- Pd on Au(111) in pseudomorphic registry: r²SCAN+rVV10 (remark: this method missed its lab check on wetting) binding energy per atom of the first monolayer relative to free atoms (positive = bound) 4.19 eV, burial energy per atom of the first monolayer, below the substrate's top layer -0.41 eV
- fragmentation of gaseous Si2H5 into SiH2 and SiH3⁻ upon electron capture: CCSD(T)//ωB97X-D3(BJ) (remark: not checked against measurements) reaction threshold energy from thermochemistry at 0 K 1.01 eV
- gas-phase reaction CoCp2 + Si(NH2)4 → Co(NHSi(NH2)3)Cp + CpH, second reactant: a molecular model of an amino group; surface modeled: silicon nitride: PW6B95-D3(BJ)//ωB97X-D3(BJ) (remark: not checked against measurements; another of the model's groups binds in the highest saddle, which may lie too low) Δ‡H at 298 K (quartet path, vs. separated reactants) 95.6 kJ/mol
- Al(100) surface carrying 18.9 adsorbed chlorine atoms per nm², with no termination before adsorption, removal of one surface atom as AlCl2(g), lateral cell area of 1.27 nm²: rev-vdW-DF2//r²SCAN+rVV10 (remark: not checked against measurements; a rebuilt layer, which a real surface needn't reach; an upper bound) lowest removal energy found among the sites, with any ligands supplied by the surface 1.36 eV
- anatase polymorph of TiO2 with 2 Zn and 4 Ta incorporated substitutionally at Ti sites for every 12 formula units, lowest-energy configuration in the search, zero-stress geometry, symmetry P-1: r²SCAN+rVV10 (remark: not checked against measurements) average Zn bond length 2.053 Å, shortest Zn bond length 2.001 Å, ECN of Zn 5.6, maximum deviation of zinc from its ideal crystallographic position 0.02 Å, average Ta bond length 1.971 Å, shortest Ta bond length 1.917 Å
- gaseous vtms, 10 Pa in 100 Pa of N2, vtms: vinyltrimethylsilane, SiC5H12: unimolecular rate theory on r²SCAN-D4//PBE0-D3(BJ) (remark: the same calculation in ωB97M-V missed its lab check on main-group rates; faster routes may be missing) common logarithm of the upper bound to the total one-step unimolecular thermal decomposition rate in s⁻¹ at 100 °C -29.2, common logarithm of the upper bound to the total one-step unimolecular thermal decomposition rate in s⁻¹ at 200 °C -19.1, common logarithm of the upper bound to the total one-step unimolecular thermal decomposition rate in s⁻¹ at 300 °C -12.5, common logarithm of the upper bound to the total one-step unimolecular thermal decomposition rate in s⁻¹ at 400 °C -7.8, temperature at which the upper bound on the total single-step unimolecular decomposition rate constant reaches 0.01 s⁻¹ 590 °C
- gaseous ZnMe(CH2SiMe3), name: methyl(trimethylsilylmethyl)zinc: PBE0-D3(BJ)//ωB97X-D3(BJ) VIE 8.67 eV
- loss of F⁺ from gas-phase MoOF3⁺ leaving neutral MoOF2: ωB97M-V//ωB97X-D3(BJ) (remark: not checked against measurements) 0 K dissociation energy 12.80 eV
- Co (cobalt) (P6_3/mmc), Sn substituting for Co at the basal ⟨a⟩ edge dislocation, slip vector 1/3⟨11-20⟩, slip plane (0001), line sense along ⟨1-100⟩, linear defect density 1 per 8.7 Å: RPBE Sn nearest-neighbour distance at the dislocation core 2.56 Å, Löwdin atomic charge of Sn at the dislocation core -0.72 e, Hirshfeld-projected atomic moment of tin at the dislocation core 0.10 μ_B, separation between the most favourable binding site and the centre of the dislocation core 3.1 Å, excess Voronoi cell volume at its preferred segregation site in the solute-free core 6.3 %
- C15 CaPt2 (Fd-3m), geometry optimized at the r²SCAN level: DFT-HSE06 specific Sharvin conductance, (001) plane 0.668 ×10¹⁵ S/m², specific Sharvin conductance, (110) plane 0.685 ×10¹⁵ S/m², specific Sharvin conductance, (111) plane 0.644 ×10¹⁵ S/m²
- bare Ru(0001), reaction HfI4 → HfI3* + I* at a full inhibitor layer of butanal (bound by butanal → C4H7O* + ½ H2; 3.8 per nm²), 1.57 nm² cell, gas at 10 Pa: transition-state theory on rev-vdW-DF2//r²SCAN+rVV10 (remark: not checked against measurements; from a constrained structure, not a true saddle; the inhibitors move aside, over an unknown barrier; the rate leaves out the wait in a deeper state, so may be far too fast; the top may be a constrained point on the way into the layer; with estimated vibrations) Arrhenius activation energy referenced to the adsorbed state at 250 °C 0.33 eV, log10 of the surface reaction rate constant relative to the adsorbed state, k in s⁻¹, T = 250 °C 8.9, log10(k_−1/s⁻¹) for the reverse step at 250 °C -7.0, log10 of the reactive uptake coefficient at 250 °C -4.8
- first transition state in the aqueous cleavage of the Ge-O bond of Ge(OH)3-OGe(OH)3 (a cluster model of GeO2) by HF2⁻ with NH4⁺, 3 further explicit waters, etchant at 1 mol/L, its parts already together, associative path; at this point: Ge-F forms: ωB97M-V/SMD//B3LYP-D4 Wiberg bond order (WBO) of the germanium–oxygen bond to the leaving group 0.74, IAO charge on the central Ge atom 1.76 e, IAO partial charge of the leaving oxygen atom -0.94 e, Ge-F Wiberg bond order (forming bond) 0.16
- amorphous In2O3, O atom (bonded to 4 In; 2.81 Å from the defect) at an O vacancy holding two H (charge +2; as one H on metal and a hydroxyl; the missing O was bonded to 4 In; nearest metals In at 1.9 Å, In at 2.2 Å, In at 2.3 Å, In at 2.5 Å and In at 3.7 Å): DFT-r2SCAN (remark: not checked against measurements; a learned potential made the glass; without the cell's charged background, about 0.2 eV higher per unit of positive charge; with the core hole its sign may differ) initial-state O 1s core-level binding energy shift relative to the O average in the defect-free film 0.39 eV, ΔEB(O 1s, initial state) with respect to the same site in the defect-free cell 0.17 eV
- Pt2ZrIn (Fm-3m), geometry optimized at the r²SCAN level: DFT-HSE06 (remark: the lattice has imaginary phonons at 295 K in one or more functionals) specific Sharvin conductance, (001) plane 0.658 ×10¹⁵ S/m², specific Sharvin conductance, (110) plane 0.721 ×10¹⁵ S/m², specific Sharvin conductance, (111) plane 0.775 ×10¹⁵ S/m²
- amorphous multicomponent oxide with In, Ga and Zn cations in a mole ratio of 2:1:3, O atom (neighbours Zn at 1.97 Å (which has 4 O), In at 2.05 Å (4 O), In at 2.06 Å (5 O); 2.92 Å from the defect) at an O vacancy holding one H (charge 0; as H on metal; the missing O was bonded to 2 In and 1 Zn; nearest metals Zn at 1.8 Å, In at 2.1 Å, In at 2.3 Å, In at 3.4 Å and Zn at 3.4 Å): LAK on r²SCAN geometries (remark: a learned potential made the glass; it may ionize in a larger cell; this form is never the stable one in HSE06) local s spin magnetization inside the PAW sphere 0.005 electrons, p-orbital spin population in the atom's PAW sphere 0.067 electrons
- MeCN adsorbed on α-cristobalite SiO2(101) with 4.9 single silanols per nm², 0.61 intact molecules per nm²: RPBE-D3//r²SCAN+rVV10 (remark: the same calculation in r2SCAN+rVV10 missed its lab check) ΔE_ads (negative means binding) -0.59 eV